Relaxed structures from a DFT study of an adatom of Si on free-standing monolayer MoSi2N4

They can include metastable forms and reference structures, such as a clean host or a free molecule. Learned potentials proposed many of the starting structures, and made any amorphous part.

A slab (Mo36N144Si73, charge +1, net moment 1 μB), relaxed in HSE06:
253
Lattice="17.2989 0 0 -8.6494 14.9813 0 0 0 23" pbc="T T F"
N 1.437 0.83 7.037
N 4.321 0.83 7.039
N 7.203 0.83 7.044
N 10.086 0.83 7.044
N 12.969 0.83 7.043
N 15.851 0.83 7.037
N -0.005 3.328 7.037
N 2.879 3.327 7.039
N 5.762 3.327 7.044
N 8.644 3.327 7.045
N 11.527 3.327 7.044
N 14.41 3.327 7.042
N -1.447 5.824 7.042
N 1.437 5.825 7.04
N 4.32 5.823 7.044
N 7.203 5.823 7.045
N 10.086 5.823 7.044
N 12.969 5.823 7.044
N -2.888 8.32 7.042
N -0.005 8.32 7.041
N 2.879 8.32 7.042
N 5.762 8.319 7.044
N 8.645 8.319 7.044
N 11.527 8.32 7.044
N -4.329 10.816 7.042
N -1.446 10.817 7.041
N 1.437 10.817 7.042
N 4.32 10.817 7.042
N 7.203 10.816 7.043
N 10.086 10.816 7.042
N -5.77 13.313 7.037
N -2.887 13.313 7.04
N -0.005 13.314 7.042
N 2.878 13.314 7.042
N 5.76 13.313 7.039
N 8.644 13.313 7.037
Si -0.006 1.663 7.521
Si 2.879 1.662 7.524
Si 5.762 1.662 7.531
Si 8.645 1.662 7.534
Si 11.527 1.662 7.534
Si 14.41 1.662 7.529
Si -1.448 4.16 7.529
Si 1.437 4.16 7.525
Si 4.321 4.159 7.531
Si 7.204 4.159 7.534
Si 10.086 4.159 7.535
Si 12.968 4.159 7.533
Si -2.889 6.656 7.532
Si -0.005 6.657 7.53
Si 2.879 6.656 7.531
Si 5.762 6.655 7.534
Si 8.645 6.655 7.535
Si 11.527 6.655 7.534
Si -4.33 9.152 7.532
Si -1.446 9.152 7.531
Si 1.437 9.153 7.531
Si 4.32 9.152 7.532
Si 7.203 9.151 7.534
Si 10.086 9.151 7.533
Si -5.771 11.648 7.529
Si -2.887 11.648 7.53
Si -0.004 11.649 7.531
Si 2.878 11.649 7.531
Si 5.761 11.648 7.53
Si 8.645 11.648 7.529
Si -7.213 14.145 7.521
Si -4.328 14.145 7.525
Si -1.445 14.146 7.531
Si 1.437 14.146 7.532
Si 4.319 14.146 7.53
Si 7.202 14.145 7.524
N -0.007 1.664 9.261
N 2.88 1.663 9.264
N 5.76 1.664 9.271
N 8.644 1.663 9.272
N 11.528 1.663 9.272
N 14.411 1.664 9.269
N -1.448 4.158 9.268
N 1.437 4.16 9.264
N 4.321 4.156 9.271
N 7.202 4.158 9.273
N 10.086 4.159 9.273
N 12.969 4.158 9.272
N -2.889 6.655 9.27
N -0.005 6.656 9.268
N 2.879 6.655 9.269
N 5.762 6.654 9.272
N 8.644 6.655 9.273
N 11.527 6.655 9.272
N -4.33 9.152 9.27
N -1.447 9.152 9.269
N 1.437 9.152 9.269
N 4.321 9.152 9.27
N 7.204 9.152 9.272
N 10.085 9.152 9.272
N -5.773 11.648 9.268
N -2.888 11.649 9.268
N -0.005 11.65 9.269
N 2.879 11.65 9.269
N 5.762 11.649 9.269
N 8.646 11.648 9.269
N -7.212 14.143 9.261
N -4.328 14.146 9.264
N -1.446 14.147 9.269
N 1.437 14.147 9.27
N 4.32 14.147 9.269
N 7.202 14.146 9.263
Mo 1.436 2.497 10.487
Mo 4.319 2.494 10.503
Mo 7.203 2.494 10.504
Mo 10.086 2.494 10.503
Mo 12.969 2.494 10.503
Mo 15.851 2.495 10.498
Mo -0.006 4.992 10.497
Mo 2.879 4.992 10.498
Mo 5.761 4.99 10.504
Mo 8.644 4.991 10.504
Mo 11.527 4.991 10.503
Mo 14.41 4.991 10.501
Mo -1.447 7.488 10.5
Mo 1.437 7.488 10.499
Mo 4.32 7.488 10.501
Mo 7.203 7.488 10.503
Mo 10.086 7.487 10.503
Mo 12.969 7.487 10.501
Mo -2.888 9.984 10.5
Mo -0.005 9.985 10.5
Mo 2.879 9.985 10.5
Mo 5.762 9.985 10.501
Mo 8.645 9.985 10.503
Mo 11.528 9.984 10.501
Mo -4.329 12.48 10.497
Mo -1.446 12.482 10.499
Mo 1.437 12.482 10.5
Mo 4.32 12.482 10.499
Mo 7.203 12.481 10.497
Mo 10.086 12.48 10.498
Mo -5.769 14.976 10.487
Mo -2.887 14.979 10.498
Mo -0.005 14.979 10.501
Mo 2.878 14.979 10.501
Mo 5.761 14.979 10.497
Mo 8.643 14.978 10.485
N 2.854 1.648 11.73
N 0.012 1.651 11.723
N 5.758 1.659 11.735
N 8.644 1.661 11.734
N 11.529 1.661 11.734
N 14.415 1.659 11.735
N -1.446 4.159 11.731
N 1.438 4.156 11.725
N 4.316 4.157 11.735
N 7.202 4.158 11.736
N 10.086 4.158 11.735
N 12.97 4.158 11.734
N -2.888 6.655 11.732
N -0.005 6.655 11.73
N 2.878 6.655 11.731
N 5.761 6.655 11.734
N 8.644 6.656 11.735
N 11.528 6.655 11.734
N -4.33 9.153 11.732
N -1.446 9.152 11.731
N 1.437 9.152 11.73
N 4.32 9.153 11.732
N 7.203 9.153 11.734
N 10.086 9.153 11.734
N -5.771 11.65 11.73
N -2.889 11.65 11.73
N -0.005 11.65 11.73
N 2.879 11.65 11.73
N 5.763 11.651 11.73
N 8.644 11.655 11.735
N -4.332 14.149 11.725
N -1.447 14.146 11.731
N 1.437 14.146 11.732
N 4.322 14.147 11.73
N 7.208 14.149 11.723
N -7.213 14.166 11.723
Si -0.053 1.701 13.421
Si 2.925 1.689 13.428
Si -7.203 14.085 13.421
Si 7.195 14.141 13.446
Si 5.774 1.665 13.467
Si 8.648 1.662 13.469
Si 11.525 1.663 13.468
Si 14.397 1.667 13.467
Si -1.458 4.173 13.463
Si 1.436 4.171 13.452
Si 4.329 4.168 13.467
Si 7.207 4.161 13.47
Si 10.086 4.159 13.47
Si 12.965 4.162 13.468
Si -2.891 6.659 13.467
Si -0.006 6.661 13.464
Si 2.88 6.66 13.465
Si 5.763 6.658 13.469
Si 8.645 6.655 13.47
Si 11.527 6.655 13.469
Si -4.328 9.148 13.467
Si 7.202 9.149 13.468
Si 10.087 9.147 13.468
Si -1.445 9.153 13.466
Si 1.437 9.154 13.465
Si 4.32 9.153 13.467
Si -5.765 11.633 13.462
Si -2.884 11.646 13.464
Si -0.003 11.649 13.465
Si 2.878 11.649 13.465
Si 5.759 11.647 13.464
Si 8.642 11.635 13.467
Si -4.319 14.139 13.452
Si -1.442 14.145 13.465
Si 1.437 14.146 13.467
Si 4.317 14.146 13.464
N 1.426 0.823 14.047
N 4.315 0.828 13.967
N 7.204 0.828 13.964
N 10.087 0.829 13.963
N 12.969 0.828 13.965
N 15.86 0.829 13.967
N -0.006 3.333 13.955
N 2.875 3.323 13.967
N 5.76 3.326 13.966
N 8.645 3.326 13.964
N 11.528 3.326 13.964
N 14.411 3.327 13.964
N -1.447 5.828 13.962
N 1.437 5.823 13.959
N 4.319 5.825 13.964
N 7.202 5.823 13.964
N 10.086 5.823 13.964
N 12.97 5.824 13.963
N -2.887 8.321 13.961
N -0.004 8.321 13.96
N 2.878 8.321 13.96
N 5.761 8.321 13.963
N 8.644 8.32 13.964
N 11.529 8.32 13.963
N -4.326 10.815 13.962
N -1.445 10.817 13.96
N 1.438 10.818 13.96
N 4.321 10.818 13.96
N 7.202 10.817 13.964
N 10.087 10.817 13.964
N -5.766 13.309 13.955
N -2.888 13.314 13.959
N -0.004 13.313 13.96
N 2.88 13.314 13.96
N 5.765 13.316 13.959
N 8.648 13.32 13.967
Si 1.211 0.699 15.963

A slab (Mo36N144Si73), relaxed in HSE06:
253
Lattice="17.2989 0 0 -8.6494 14.9813 0 0 0 23" pbc="T T F"
N 1.438 0.834 7.101
N 4.322 0.834 7.088
N 7.207 0.832 7.081
N 10.092 0.832 7.081
N 12.978 0.834 7.088
N 15.861 0.834 7.1
N 0 3.325 7.1
N 2.882 3.328 7.09
N 5.766 3.329 7.082
N 8.65 3.329 7.08
N 11.533 3.329 7.08
N 14.418 3.328 7.09
N -1.441 5.822 7.088
N 1.442 5.822 7.089
N 4.325 5.825 7.083
N 7.208 5.826 7.08
N 10.091 5.826 7.079
N 12.975 5.826 7.08
N -2.882 8.322 7.081
N 0.001 8.321 7.083
N 2.884 8.321 7.082
N 5.767 8.322 7.082
N 8.65 8.323 7.08
N 11.533 8.323 7.08
N -4.325 10.821 7.081
N -1.441 10.819 7.082
N 1.443 10.819 7.082
N 4.326 10.82 7.082
N 7.209 10.82 7.083
N 10.092 10.82 7.082
N -5.769 13.319 7.088
N -2.883 13.317 7.082
N 0.001 13.316 7.082
N 2.886 13.317 7.083
N 5.77 13.319 7.089
N 8.65 13.318 7.09
Si 0 1.665 7.608
Si 2.881 1.665 7.591
Si 5.766 1.665 7.579
Si 8.65 1.664 7.577
Si 11.534 1.665 7.579
Si 14.418 1.666 7.593
Si -1.441 4.159 7.593
Si 1.441 4.159 7.592
Si 4.325 4.16 7.58
Si 7.208 4.161 7.577
Si 10.092 4.161 7.576
Si 12.975 4.161 7.579
Si -2.882 6.657 7.579
Si 0 6.656 7.582
Si 2.883 6.657 7.58
Si 5.767 6.658 7.578
Si 8.65 6.658 7.577
Si 11.533 6.658 7.576
Si -4.324 9.155 7.577
Si -1.441 9.154 7.579
Si 1.442 9.154 7.579
Si 4.325 9.155 7.578
Si 7.209 9.155 7.578
Si 10.092 9.155 7.577
Si -5.766 11.652 7.579
Si -2.882 11.652 7.578
Si 0.001 11.651 7.579
Si 2.885 11.652 7.579
Si 5.768 11.653 7.58
Si 8.65 11.653 7.58
Si -4.325 14.149 7.579
Si -1.441 14.149 7.578
Si 1.443 14.149 7.579
Si 4.327 14.15 7.582
Si -7.209 14.15 7.591
Si 7.21 14.151 7.592
N -0.002 1.666 9.348
N 2.877 1.665 9.326
N 5.767 1.665 9.314
N 8.65 1.664 9.311
N 11.533 1.664 9.313
N 14.423 1.666 9.327
N -1.439 4.154 9.327
N 1.439 4.154 9.326
N 4.326 4.159 9.315
N 7.208 4.161 9.312
N 10.09 4.162 9.311
N 12.974 4.162 9.312
N -2.883 6.658 9.313
N 0.001 6.658 9.316
N 2.884 6.657 9.314
N 5.767 6.657 9.313
N 8.649 6.658 9.311
N 11.532 6.659 9.311
N -4.324 9.155 9.311
N -1.44 9.155 9.313
N 1.443 9.154 9.313
N 4.326 9.155 9.312
N 7.21 9.155 9.313
N 10.091 9.155 9.312
N -5.766 11.652 9.314
N -2.882 11.651 9.313
N 0.001 11.651 9.313
N 2.884 11.652 9.313
N 5.768 11.652 9.314
N 8.652 11.652 9.315
N -4.322 14.147 9.314
N -1.44 14.148 9.313
N 1.443 14.148 9.313
N 4.326 14.149 9.316
N -7.211 14.154 9.326
N 7.213 14.156 9.326
Mo 5.769 -0.001 10.545
Mo 8.651 0 10.543
Mo 11.533 0 10.545
Mo 14.414 0 10.549
Mo 4.327 2.497 10.546
Mo 7.21 2.497 10.543
Mo 10.091 2.498 10.542
Mo 12.973 2.499 10.544
Mo -0.001 4.996 10.549
Mo 2.886 4.993 10.545
Mo 5.767 4.993 10.545
Mo 8.65 4.994 10.542
Mo 11.532 4.994 10.542
Mo 14.413 4.994 10.544
Mo -4.325 7.491 10.542
Mo -1.441 7.491 10.545
Mo 1.443 7.49 10.545
Mo 4.326 7.49 10.543
Mo 7.209 7.49 10.543
Mo 10.091 7.49 10.542
Mo -5.766 9.986 10.543
Mo -2.882 9.986 10.543
Mo 0.001 9.987 10.544
Mo 2.884 9.987 10.544
Mo 5.767 9.986 10.543
Mo 8.65 9.987 10.545
Mo -7.207 12.482 10.546
Mo -4.322 12.482 10.545
Mo -1.44 12.483 10.544
Mo 1.443 12.484 10.544
Mo 4.326 12.484 10.545
Mo 7.21 12.483 10.545
Mo -5.761 14.978 10.543
Mo -0.001 0.012 10.577
Mo -1.435 2.493 10.581
Mo 1.431 2.492 10.577
N 2.887 1.654 11.774
N 5.773 1.665 11.775
N 8.651 1.665 11.773
N 11.529 1.666 11.774
N 14.401 1.665 11.777
N -1.449 4.174 11.777
N 1.449 4.171 11.775
N 4.325 4.16 11.78
N 7.209 4.161 11.774
N 10.09 4.162 11.773
N 12.971 4.164 11.775
N -2.887 6.661 11.774
N 0.001 6.661 11.779
N 2.887 6.659 11.774
N 5.767 6.658 11.775
N 8.65 6.658 11.774
N 11.532 6.659 11.773
N -4.325 9.154 11.773
N -1.441 9.155 11.775
N 1.443 9.155 11.775
N 4.327 9.154 11.774
N 7.209 9.154 11.775
N 10.092 9.154 11.774
N -5.763 11.646 11.775
N 5.768 11.648 11.774
N -2.881 11.65 11.775
N 0.002 11.651 11.775
N 2.884 11.651 11.775
N 8.651 11.653 11.78
N -4.32 14.146 11.777
N -1.439 14.148 11.775
N 1.442 14.149 11.775
N 4.323 14.147 11.779
N 7.204 14.138 11.775
N -7.197 14.151 11.774
N 0.004 1.663 11.883
Si 2.946 1.664 13.478
Si 5.789 1.665 13.509
Si 8.655 1.665 13.507
Si 11.524 1.665 13.508
Si 14.389 1.66 13.506
Si -1.451 4.187 13.506
Si 1.439 4.182 13.498
Si 4.329 4.163 13.514
Si 7.211 4.163 13.508
Si 10.091 4.163 13.507
Si 12.972 4.163 13.509
Si -2.888 6.666 13.508
Si 0 6.662 13.514
Si 2.888 6.665 13.508
Si 5.769 6.658 13.509
Si 8.65 6.658 13.508
Si 11.532 6.658 13.507
Si -4.322 9.151 13.507
Si -1.439 9.155 13.51
Si 1.444 9.156 13.51
Si 4.326 9.154 13.508
Si 7.209 9.153 13.509
Si 10.091 9.151 13.508
Si -5.755 11.632 13.509
Si -2.876 11.647 13.51
Si 5.763 11.645 13.508
Si 8.65 11.648 13.514
Si 0.004 11.65 13.51
Si 2.884 11.65 13.51
Si -7.176 14.095 13.478
Si -4.31 14.141 13.51
Si -1.434 14.146 13.51
Si 1.443 14.147 13.51
Si 4.321 14.147 13.514
Si 7.189 14.141 13.498
Si -0.033 1.684 13.77
N 1.531 0.781 14.03
N 4.357 0.827 14.009
N 7.22 0.829 14.008
N 10.088 0.83 14.007
N 12.952 0.83 14.01
N 15.78 0.793 14.003
N 2.879 3.317 14.009
N 5.771 3.329 14.008
N 8.651 3.329 14.005
N 11.53 3.33 14.005
N 14.413 3.331 14.002
N -0.005 3.416 14.003
N -1.451 5.847 14.01
N 1.451 5.84 14.008
N 4.327 5.826 14.009
N 7.209 5.826 14.006
N 10.09 5.826 14.005
N 12.972 5.828 14.005
N -2.883 8.327 14.007
N 0.002 8.327 14.009
N 2.887 8.326 14.007
N 5.768 8.322 14.006
N 8.65 8.322 14.006
N 11.533 8.322 14.005
N -4.316 10.811 14.008
N -1.437 10.818 14.008
N 1.444 10.819 14.007
N 4.324 10.815 14.007
N 7.209 10.818 14.009
N 10.094 10.816 14.008
N -5.745 13.291 14.009
N -2.873 13.311 14.008
N 0.004 13.313 14.008
N 2.881 13.313 14.009
N 5.759 13.301 14.008
N 8.658 13.326 14.009
Si 0.976 1.1 15.921

A slab (Mo36N144Si73, net moment 2 μB), relaxed in HSE06:
253
Lattice="17.2989 0 0 -8.6494 14.9813 0 0 0 23" pbc="T T F"
N 1.442 0.832 6.936
N 4.325 0.832 6.934
N 7.209 0.832 6.933
N 10.093 0.832 6.934
N 12.976 0.832 6.936
N 15.858 0.832 6.939
N 0.001 3.328 6.936
N 2.884 3.329 6.934
N 5.767 3.329 6.932
N 8.65 3.329 6.932
N 11.534 3.329 6.934
N 14.417 3.328 6.936
N -1.441 5.825 6.934
N 1.442 5.825 6.934
N 4.326 5.826 6.932
N 7.209 5.826 6.932
N 10.092 5.826 6.932
N 12.975 5.825 6.934
N -2.882 8.322 6.933
N 0.001 8.322 6.933
N 2.884 8.322 6.933
N 5.767 8.323 6.932
N 8.65 8.323 6.932
N 11.534 8.322 6.933
N -4.324 10.82 6.933
N -1.441 10.819 6.933
N 1.443 10.82 6.933
N 4.326 10.82 6.934
N 7.209 10.82 6.934
N 10.091 10.82 6.934
N -5.766 13.317 6.934
N -2.882 13.316 6.933
N 0.001 13.316 6.933
N 2.885 13.317 6.934
N 5.768 13.317 6.936
N 8.65 13.317 6.936
Si 0.001 1.664 7.435
Si 2.884 1.664 7.432
Si 5.767 1.664 7.43
Si 8.65 1.664 7.43
Si 11.534 1.664 7.432
Si 14.417 1.664 7.435
Si -1.441 4.161 7.432
Si 1.443 4.161 7.432
Si 4.326 4.161 7.43
Si 7.209 4.161 7.429
Si 10.092 4.161 7.43
Si 12.975 4.161 7.432
Si -2.882 6.658 7.431
Si 0.001 6.658 7.431
Si 2.884 6.658 7.43
Si 5.767 6.658 7.429
Si 8.65 6.658 7.429
Si 11.533 6.658 7.43
Si -4.324 9.155 7.43
Si -1.441 9.155 7.43
Si 1.443 9.155 7.43
Si 4.326 9.155 7.43
Si 7.209 9.155 7.43
Si 10.092 9.155 7.43
Si -5.766 11.652 7.431
Si -2.882 11.652 7.43
Si 0.001 11.652 7.43
Si 2.884 11.652 7.431
Si 5.768 11.652 7.432
Si 8.65 11.652 7.432
Si -7.207 14.149 7.432
Si -4.324 14.149 7.431
Si -1.441 14.149 7.43
Si 1.443 14.149 7.431
Si 4.326 14.149 7.432
Si 7.209 14.149 7.435
N 0.001 1.664 9.17
N 2.883 1.665 9.166
N 5.767 1.664 9.164
N 8.65 1.664 9.164
N 11.535 1.665 9.166
N 14.417 1.664 9.17
N -1.441 4.16 9.167
N 1.443 4.159 9.166
N 4.326 4.161 9.164
N 7.209 4.161 9.163
N 10.092 4.161 9.164
N 12.975 4.159 9.166
N -2.882 6.658 9.165
N 0.001 6.658 9.165
N 2.884 6.658 9.164
N 5.767 6.658 9.163
N 8.65 6.658 9.163
N 11.533 6.658 9.164
N -4.324 9.155 9.164
N -1.441 9.155 9.165
N 1.442 9.155 9.164
N 4.326 9.155 9.164
N 7.209 9.155 9.164
N 10.092 9.155 9.164
N -5.766 11.652 9.165
N -2.882 11.652 9.165
N 0.001 11.652 9.165
N 2.884 11.652 9.165
N 5.769 11.652 9.166
N 8.649 11.652 9.166
N -7.208 14.149 9.167
N -4.324 14.149 9.165
N -1.441 14.149 9.164
N 1.443 14.149 9.165
N 4.327 14.149 9.167
N 7.209 14.149 9.17
Mo 0.001 -0.001 10.401
Mo 2.885 0 10.396
Mo 5.767 0 10.395
Mo 8.65 0 10.395
Mo 11.533 0 10.396
Mo 14.416 -0.001 10.4
Mo -1.441 2.497 10.4
Mo 1.442 2.496 10.4
Mo 4.326 2.497 10.395
Mo 7.209 2.497 10.395
Mo 10.091 2.497 10.395
Mo 12.975 2.496 10.4
Mo -2.883 4.994 10.396
Mo 0.001 4.994 10.396
Mo 2.885 4.994 10.395
Mo 5.767 4.993 10.395
Mo 8.65 4.993 10.394
Mo 11.533 4.994 10.395
Mo -4.324 7.49 10.395
Mo -1.441 7.49 10.396
Mo 1.443 7.49 10.395
Mo 4.326 7.49 10.395
Mo 7.209 7.49 10.395
Mo 10.092 7.49 10.395
Mo -5.765 9.987 10.395
Mo -2.882 9.987 10.395
Mo 0.001 9.987 10.396
Mo 2.884 9.987 10.395
Mo 5.767 9.986 10.395
Mo 8.65 9.986 10.395
Mo -7.207 12.483 10.396
Mo -4.324 12.484 10.396
Mo -1.441 12.484 10.395
Mo 1.442 12.484 10.396
Mo 4.326 12.483 10.396
Mo 7.209 12.484 10.4
N -0.005 1.66 11.637
N 2.887 1.665 11.627
N 5.768 1.665 11.626
N 8.65 1.665 11.626
N 11.531 1.665 11.627
N 14.423 1.66 11.637
N -1.441 4.163 11.627
N 1.444 4.163 11.627
N 4.327 4.162 11.626
N 7.209 4.161 11.625
N 10.091 4.162 11.626
N 12.973 4.163 11.627
N -2.883 6.658 11.627
N 0.001 6.658 11.627
N 2.885 6.658 11.626
N 5.767 6.658 11.625
N 8.65 6.658 11.625
N 11.533 6.658 11.626
N -4.324 9.155 11.626
N -1.441 9.155 11.626
N 1.443 9.155 11.626
N 4.326 9.154 11.626
N 7.209 9.154 11.626
N 10.092 9.154 11.626
N 5.766 11.649 11.627
N 8.651 11.649 11.627
N -5.765 11.651 11.627
N -2.882 11.652 11.626
N 0.001 11.652 11.626
N 2.884 11.651 11.627
N -7.205 14.147 11.627
N -4.323 14.149 11.627
N -1.441 14.149 11.626
N 1.442 14.149 11.627
N 4.324 14.148 11.627
N 7.209 14.156 11.637
Si 0.025 1.678 13.367
Si 2.891 1.665 13.362
Si 5.769 1.664 13.361
Si 8.649 1.664 13.361
Si 11.527 1.665 13.362
Si 14.392 1.678 13.367
Si -1.441 4.166 13.361
Si 1.447 4.166 13.362
Si 4.327 4.162 13.361
Si 7.209 4.161 13.36
Si 10.09 4.162 13.361
Si 12.971 4.167 13.362
Si -2.883 6.66 13.362
Si 0.001 6.66 13.362
Si 2.885 6.659 13.361
Si 5.768 6.658 13.36
Si 8.65 6.658 13.36
Si 11.532 6.659 13.361
Si -4.324 9.155 13.361
Si -1.441 9.155 13.361
Si 1.442 9.155 13.361
Si 4.325 9.153 13.361
Si 7.209 9.153 13.361
Si 10.093 9.153 13.361
Si 5.765 11.645 13.362
Si 8.653 11.645 13.362
Si -5.764 11.65 13.362
Si -2.882 11.651 13.361
Si 0 11.651 13.361
Si 2.883 11.65 13.362
Si -7.202 14.146 13.36
Si -4.322 14.148 13.362
Si -1.441 14.148 13.361
Si 1.441 14.148 13.362
Si 4.321 14.146 13.361
Si 7.209 14.121 13.367
N 1.451 0.83 13.852
N 4.329 0.831 13.858
N 7.209 0.832 13.857
N 10.088 0.831 13.858
N 12.966 0.83 13.853
N 15.858 0.832 13.897
N 0.003 3.337 13.853
N 2.886 3.33 13.857
N 5.768 3.329 13.857
N 8.65 3.329 13.857
N 11.532 3.33 13.857
N 14.414 3.337 13.853
N -1.441 5.829 13.857
N 1.444 5.829 13.858
N 4.326 5.826 13.857
N 7.209 5.826 13.856
N 10.091 5.826 13.857
N 12.974 5.829 13.858
N -2.882 8.324 13.857
N 0.001 8.324 13.857
N 2.884 8.323 13.857
N 5.767 8.322 13.857
N 8.651 8.322 13.857
N 11.534 8.323 13.857
N -4.323 10.819 13.857
N -1.441 10.819 13.857
N 1.442 10.819 13.858
N 4.323 10.817 13.858
N 7.209 10.817 13.857
N 10.094 10.817 13.858
N -5.763 13.315 13.857
N -2.881 13.316 13.857
N 0 13.316 13.857
N 2.881 13.315 13.857
N 5.761 13.31 13.853
N 8.656 13.31 13.853
Si 15.856 0.833 16.068
